First-principles data

* hydroxylated bixbyite In2O3(111), with 3.4 bridging OH per nm², reaction O-H* + O-In(acac)2* → (O)2In(acac)* + Hacac (later ligand exchange; following O-H* + In(acac)3 → O-In(acac)2* + Hacac; the grafted In is bonded to one O and one OH of the surface), 1.78 nm² cell: transition-state theory on RPBE//r2SCAN+rVV10 (remark: r2SCAN+rVV10 missed its lab check on barriers; a higher saddle may lie on the way; may be largely strain) log₁₀ of the first-order rate constant for barrier crossing at 100 °C, in s⁻¹ -15.4, log₁₀ of the first-order rate constant for barrier crossing at 200 °C, in s⁻¹ -9.4, log₁₀ of the first-order rate constant for barrier crossing at 300 °C, in s⁻¹ -5.5, log₁₀ of the first-order rate constant for barrier crossing at 400 °C, in s⁻¹ -2.8
* W-site-doped 2H-WSe2 (P63/mmc) with an atomic ratio Mn/(W + Mn) of 4.17% (6.7×10²⁰ cm⁻³), bulk layered crystal, periodic array of neutral dopants, at the undoped r2SCAN+rVV10 lattice, site symmetry mm2, no spin-orbit coupling: LAK on r2SCAN+rVV10 geometries (remark: not checked against measurements; another form is close in energy, and other methods may prefer it; the valence band edge is ill-defined) calculated average energy of the spin-majority Mn d gap state, referenced to the valence-band maximum 0.88 eV, calculated bottom of the majority-spin Mn d level in the gap, above the valence band edge 0.75 eV, calculated top of the majority-spin Mn d level in the gap above the valence band edge 0.99 eV, occupation of the majority-spin Mn d level in the band gap 0.0 %, share on Mn of the majority-spin Mn d level in the gap 40 %